First-principles data

Compound & Space group & Method & Result \\
\hline
rhombohedral AuAgPt$_{2}$Ba$_{6}$ & #146 & r2SCAN & mean Bader basin volume (Ba) 37.6 Å³; mean Bader basin volume (Pt) 45.9 Å³; mean Bader basin volume (Ag) 52.7 Å³; mean Bader basin volume (Au) 50.8 Å³ \\
anti-B-sesquioxide-type Mg3N2 & C2/m & r2SCAN & mean Bader basin volume (Mg) 5.2 Å³; mean Bader basin volume (N) 21.0 Å³ \\
ZrCoIn & P-62m & r2SCAN & mean Bader basin volume (Zr) 15.2 Å³; mean Bader basin volume (Co) 17.7 Å³; mean Bader basin volume (In) 20.3 Å³ \\
monoclinic Hf$_{3}$Sc$_{2}$MgN$_{6}$ & #12 & r2SCAN & mean Bader basin volume (Mg) 4.8 Å³; mean Bader basin volume (Sc) 8.9 Å³; mean Bader basin volume (Hf) 10.6 Å³; mean Bader basin volume (N) 13.6 Å³ \\